Calculated properties

cyclo[C(CH2CH3)CH2CH2CHCHCH] adsorbed on Mo(110)
functional: rev-vdW-DF2
smallest bond length between C of the adsorbate and Mo of the surface: 2.13 angstrom
smallest bond length between H of the adsorbate and Mo of the surface: 1.94 angstrom
length of the longest C-C bond within the adsorbed species: 1.53 angstrom
d(C–H) in the adsorbate: 1.17 angstrom

hexagonal barium titanium trisulfide (P6_3/mmc, #194), r²SCAN geometry
functional: PBEsol
remark: its Fermi surface is small, so slight doping could change this greatly; it has a gap, or nearly one, in some functional, so may be no metal
vF (Fermi-surface average): 2.50 ×10⁵ m/s

NiCp2 adsorbed on Ru(0001), with a full layer of H in fcc hollows, adsorbed as the whole molecule, 0.99 per square nanometre
functional: r2SCAN+rVV10
remark: not checked against measurements
energy of adsorption, negative when adsorption is favorable: -0.75 eV

gaseous MoMeF2, name: difluoro(methyl)molybdenum
functional: ωB97X-D3(BJ)
zero-point energy correction: 1.051 eV
lowest normal-mode frequency (harmonic): 91 cm⁻¹
highest vibrational frequency in the harmonic approximation: 3129 cm⁻¹

a-InGaZnO (In:Ga:Zn = 1:1:2), O atom (neighbours Ga at 1.86 Å (which has 4 O), In at 2.12 Å (5 O), In at 2.13 Å (5 O); 2.89 Å from the defect) at an O vacancy (charge +1; the missing O was bonded to 2 In and 2 Zn; nearest metals Zn at 1.8 Å, In at 2.2 Å, In at 2.5 Å, Zn at 2.6 Å and Ga at 3.3 Å)
functional: r2SCAN
remark: not checked against measurements; a learned potential made the glass; this form is never the stable one in HSE06
oxygen-17 isotropic hyperfine coupling (HFC): -82.0 MHz
smallest-magnitude ¹⁷O A-tensor principal component: -69.0 MHz
principal ¹⁷O hyperfine coupling constant of intermediate magnitude: -70.0 MHz
¹⁷O HFC tensor principal value of greatest magnitude: -107 MHz

La1 Pt5 (P6/mmm, #191), r²SCAN geometry
functional: LAK
vF (Fermi-surface average): 5.57 ×10⁵ m/s

[Si(C6H4NO2)(OH)3] in aqueous solution, trigonal bipyramidal, singlet, ligand bound by 1 carboxyl O and 1 ring N; ligand, in any protonation state: picolinate
functional: B3LYP-D4/C-PCM with no outer waters
distance from the Si center to the coordinated carboxyl oxygen: 1.747 angstrom
r(Si–N_ring): 2.013 angstrom
minimum Si–OH bond distance: 1.658 angstrom
longest Si–OH bond length: 1.694 angstrom

gaseous InMe2(NH2)⁺, doublet, cation of: amidodimethylindium
functional: ωB97X-D3(BJ)
zero-point energy correction: 2.591 eV

the aqueous equilibrium [NiCl2(H2O)4] ⇌ [NiCl2(OH)(H2O)3]⁻ + H⁺
functional: r2SCAN-D4/SMD//B3LYP-D4 with 12 explicit outer waters
remark: the same calculation in ωB97M-V/SMD missed its lab check; the method's mean absolute error on like measurements is 2.6 log units
acid ionization constant (pK_a) at 25 °C: 8.1

gas-phase dissociative electron attachment e⁻ + SiMe2Ph → SiMe2 + Ph⁻
functional: r2SCAN-D4//ωB97X-D3(BJ)
remark: not checked against measurements
thermodynamic threshold (T = 0 K): 2.44 eV

amorphous HfO2 between TiN(001) electrodes with 5.2 more O per nm², N atom (bonded to 5 Ti at 2.06 to 2.15 Å; 3.1 Å from the defect's centre; in the electrode's outer plane) at F on O's site (1.9 Å into the amorphous HfO2 from the electrode's outer plane) in a stack
functional: PBEsol ΔSCF on r2SCAN geometries
remark: atoms' shifts narrowly missed their lab check; one small model of the interface; the stack has a lower, rebuilt form
BE(N 1s) from the Fermi level after calibration against a single measured line: 396.87 eV
N 1s XPS peak shift on the binding-energy scale, measured from the mean position inside the defect-free electrode: -0.63 eV
initial-state component of the N 1s binding-energy shift, referenced to the average peak position inside the electrode in the defect-free structure: -0.53 eV
final-state (FS) part of the nitrogen 1s photoemission shift from the average line inside the electrode before the defect is introduced: -0.10 eV

carbon solute at the Σ7 CSL symmetric tilt boundary (321)[-111] in fcc copper, 1 solute atom per 0.96 nm²
functional: RPBE
remark: only its sign in r2SCAN was checked against measurements
solute-induced change in the work of separation per solute atom in the Rice-Wang model, lowest-energy site on either fracture surface (negative = embrittling): -0.08 eV

gaseous CF3CHF⁺, singlet, cation of: 1,2,2,2-tetrafluoroethyl radical
functional: ωB97X-D3(BJ)
zero-point energy correction: 0.898 eV
lowest normal-mode frequency (harmonic): 38 cm⁻¹
highest vibrational frequency in the harmonic approximation: 3123 cm⁻¹

an extra Mo atom in amorphous Si2N2O, mean over cells' lowest sites
functional: r2SCAN+rVV10 on r2SCAN geometries
remark: not checked against measurements; a learned potential made the glass; the guest binds to a flaw of the glass in some cells; inside a band
(+3/+2) thermodynamic transition level above the valence band edge: -0.36 eV

free pair of neutral thallium and bismuth atoms, lowest unrestricted SCF solution located
functional: scalar-relativistic ωB97M-V
remark: unlike r2SCAN's
number of spin-up minus spin-down electrons with the atoms 0.45 Å apart: 2
number of spin-up minus spin-down electrons with the atoms 2.2 Å apart: 0.00

Si4O5N2/Si(001) stack, Si atom (bonded to 2 O at 1.60 Å and 2 N at 1.71 to 1.73 Å; 1.7 Å into the amorphous Si4O5N2 from the interface) in a stack
functional: HSE06
remark: one small model of the interface
net charge on Si from ground-state IAO population analysis: 1.65 e

a-InGaZnO4 (cooling rate 270 K/ps), In atom (bonded to 6 O at 2.09 to 2.34 Å), defect-free, melt-quenched sample 6
functional: LAK on r2SCAN geometries
remark: such values missed their lab check, which had only other elements; a learned potential made the glass
¹¹⁵In C_Q: 260 MHz

rutile SnO2 (P42/mnm), vacancy of Sn next to interstitial H, charge -3
functional: r2SCAN
remark: such values missed their lab check, which had only other elements
initial-state Sn 3d BE shift vs. pristine bulk (one atom, 2.8 Å from defect center): -1.15 eV
initial-state Sn 3d BE shift vs. pristine bulk (one atom, 3.2 Å from defect center): -0.73 eV
initial-state Sn 3d core-level binding-energy shift relative to the perfect crystal (single atom 3.5 Å from the defect center, lower value of the 2 inequivalent sites at that distance): -1.63 eV
Sn 3d BE shift vs. defect-free bulk in the initial-state approximation (single atom 3.5 Å from the defect centre, higher-valued of 2 environments at this distance): -1.15 eV
initial-state Sn 3d BE shift vs. pristine bulk (one atom, 3.6 Å from defect center): -1.14 eV
initial-state Sn 3d BE shift vs. pristine bulk (one atom, 3.9 Å from defect center): -1.15 eV

wurtzite ZnO (P63mc), Co on Zn's site, charge 0, spin 3/2, about C3v symmetry, nucleus: Zn with 4 O at 1.97 to 1.98 Å, 3.21 Å from the atom with the most spin, mean of 3 alike
functional: r2SCAN on HSE06 geometries
remark: the isotropic part lacks core polarization
a_iso(⁶⁷Zn): 0.53 MHz
Zn-67 anisotropic HFCC A_dip (A∥ = A_iso + 2A_dip): 0.16 MHz

Hf/InSe monolayer with one upper-face Se monovacancy (one Hf atom, no substrate), where the adatom comes to rest from above, 2D periodic sheet model with 63 atoms
functional: r2SCAN+rVV10
highest occupied level relative to vacuum on the atom side: -5.19 eV
absolute LUMO level on the vacuum scale, atom side: -4.10 eV

aqueous cleavage of the Si-H bond of Si(SiH3)(NH2)(OH)-H (a cluster model of silicon with nitrogen) by HF2⁻, 1 M etchant, 3 more waters treated explicitly, associative channel
functional: ωB97M-V/C-PCM//B3LYP-D4
remark: this method missed its lab check; probably overstates the barrier, as another protonated group would leave first
Gibbs energy of activation at 25 °C taken as the largest increase from the reactants or any preceding minimum: 64.9 kJ mol⁻¹
log10(k_Eyring/s⁻¹) per bond at 25 °C with 1 mol/L etchant: 1.4

transfer of one O atom from adsorbed CH3C(O)2CHC(CH3)O to the Rh(111) surface to leave adsorbed acetylacetonate, acac: acetylacetonate
functional: rev-vdW-DF2
carbon-oxygen distance in the activated complex (bond being broken): 1.66 angstrom
absolute value of the transition-state imaginary frequency, frozen slab: 200 cm⁻¹
total net Bader charge of the adsorbed species in the TS geometry: -1.25 e
ZPE correction to Ea,fwd: -0.04 eV

Ta2AlC MAX phase (P63/mmc)
functional: r2SCAN + spin-orbit coupling + Boltzmann transport
remark: the same calculation in r2SCAN missed its lab check
ρa(673 K), phonon-limited: 29.3 uOhm cm
electron-phonon resistivity at 673 K along [001]: 203 uOhm cm
direction-averaged phonon-limited resistivity at 673 K: 40.9 uOhm cm

O vacancy in the vicinity of the a-In3GaZn2O8/a-HfO2 interface, d = 0.7 Å from interface 2 into a-In3GaZn2O8, first shell 1 Hf / 3 In
functional: HSE06
remark: one site in one model; one charge is only metastable; the glass itself may hold the carrier; not converged with the cell's size; a lower structure may be missing; this method missed its lab check
thermodynamic charge-state transition energy (+2/0) measured from the valence band top of amorphous HfO2: 2.53 eV
separation between the amorphous HfO2 conduction-band edge and the +2/0 trap level, EC − Et: 3.03 eV

NiSi (nickel monosilicide) (Pnma, #62), exchange of a host Ni atom with a neighboring Ni vacancy, jump distance 2.69 Å, fractional displacement (-0.02, -0.5, -0.38)
functional: r2SCAN + a wind-force scattering model
remark: this method missed its lab check; its sign is often wrong in transition metals
electromigration wind-force coefficient K, Z*_wind × ρ, with j parallel to the jump vector (negative = force in the direction of electron flow): -183 uOhm cm
electron-wind coefficient K = Z*_wind ρ for current along b (negative for a push along the electron flow): -301 uOhm cm
electron-wind coefficient K = Z*_wind ρ for current along c (negative for a push along the electron flow): -109 uOhm cm

bare Cu(111) vs. a-SiO2 (4.1 OH/nm²), initial uptake of (diisopropylamino)silane after the inhibitor aniline (100 Pa; a full layer wherever it stays), p_precursor = 10 Pa
functional: transition-state theory on r2SCAN+rVV10 (no better than guessing on published processes)
remark: this method missed its lab check on sticking probabilities; first steps on ideal surfaces, not a film's selectivity; one patch of a glass that a learned potential made; the reference surface relaxed to a lower form; the slab has a lower form; this approach missed its lab check on selectivity; uptake on Cu(111) is rough
log10 of the Cu(111)/SiO2 uptake rate ratio at 150 °C: -42.7
log10 of the Cu(111)/SiO2 uptake rate ratio at 250 °C: -35.2
log10 of the Cu(111)/SiO2 uptake rate ratio at 350 °C: 1.2

bixbyite indium sesquioxide, In vacancy, at the In site with 6 O neighbors (average distance 2.19 Å), spin moment 2 μB in the +1 charge state and 1 μB in the 0 charge state
functional: r2SCAN
remark: the same atoms are lower as another defect; such values missed their lab check
emission linewidth at 0 K for electron capture by the +1 charge state: 0.36 eV

gas-phase dissociation TaCl4(dmp) → TaCl3(dmp) + Cl, dmp: 3-dimethylaminopropyl
functional: ωB97M-V//ωB97X-D3(BJ)
remark: not checked against measurements
bond dissociation energy (BDE) at 0 K: 3.72 eV

gaseous Al(OMe), name: methoxoaluminium
functional: binary-encounter-Bethe (BEB) theory on Hartree-Fock orbitals with an ωB97M-V threshold
remark: not checked against measurements
total electron-impact ionization cross section at the peak: 7.55 Å²
electron energy at which the ionization cross section peaks: 67 eV

Re (P63/mmc), slip by 1/3[-12-10] on (10-10), under 3% compressive strain along the plane's normal, counting the work against that constant stress
functional: RPBE on r2SCAN geometries
remark: not checked against measurements
unstable stacking fault energy γ_usf with relaxation only normal to the slip plane: 1356 mJ/m²

an isolated pair of neutral Be and Ru atoms, lowest electronic state found, the interaction energy over the bare nuclei's repulsion
functional: scalar-relativistic r2SCAN
remark: not checked against measurements
Coulomb screening factor for atoms 0.4 Å apart: 0.114
Coulomb screening factor for atoms 0.45 Å apart: 0.0924
Coulomb screening factor for atoms 0.5 Å apart: 0.0755
Coulomb screening factor for atoms 0.6 Å apart: 0.0519
Coulomb screening factor for atoms 0.7 Å apart: 0.0360
Coulomb screening factor for atoms 0.8 Å apart: 0.0246

aqueous conversion of [Ru(C2H8N2)(H2O)4]³⁺ (octahedral, doublet, ligand bound by 2 amine N) to [Ru(C2H9N2)(OH)(H2O)4]³⁺ (octahedral, doublet, ligand bound by 1 amine N, protonated at amine N), balanced by liquid water; ligand, in any protonation state: ethylenediamine
functional: ωB97M-V/SMD//B3LYP-D4 with no outer waters
remark: not checked against measurements
standard free energy change ΔG° at 25 °C: 31.2 kJ mol⁻¹